- K2AgAuC4 (Pmmm): DFT-PBEsol electron effective mass 0.30 m_e
- barium indium oxide (Ba2In2O5) (C2/m, No. 12): DFT-PBEsol electron effective mass 0.29 m_e
- ZnAlAsS (R3m): r²SCAN+rVV10 electron effective mass 0.19 m_e
- AsFrSn (P63mc, No. 186): DFT-PBEsol electron effective mass 0.78 m_e
- AlGa2InP3Sb (Pm, No. 6): DFT-r2SCAN electron effective mass 0.15 m_e
- CaY2Se4 (Imma): DFT-r2SCAN electron effective mass 0.41 m_e
- AgSnTe3Y (P21/m, No. 11): vdW-DF2 electron effective mass 0.27 m_e
- HfS2 (R-3m), sheet, 2 layers: MGGAC electron effective mass 0.47 m_e
- In2SeTe (Cm, No. 8), free-standing 2D crystal, 2-layer: r²SCAN+D3(BJ) electron effective mass 0.37 m_e
- BiCs2I6In (R-3, No. 148): r²SCAN+D3(BJ) electron effective mass 0.15 m_e
- AgAuIn2O4 (P2/m): OFR2 electron effective mass 0.84 m_e
- barium aluminum oxide (BaAl2O4) (P21/m, No. 11): LMBJ (remark: doubtful) electron effective mass 2.17 m_e
- MgZnS2 (Cm): DFT-PBEsol electron effective mass 0.21 m_e
- Au3O6Tl (C2/m, No. 12): DFT (LDA) electron effective mass 1.39 m_e
- Hf2S5SeSn (Cm, No. 8): r²SCAN+rVV10 electron effective mass 0.57 m_e
- Mg2O4Zr (C2/m, No. 12): MVS electron effective mass 0.91 m_e